DFT results

When orthorhombic MnFe$_5$Pd$_2$ (Pmmm, #47) (+2% (001) biaxial strain) is calculated with r²SCAN-L, the net magnetic moment μ is 2.3 Bohr magnetons per atom.

When tetragonal Al$_4$Ni$_3$Ag (P$\bar{4}$m2, #115) is calculated with EAM (force field), the volume is 15 Å³ per atom.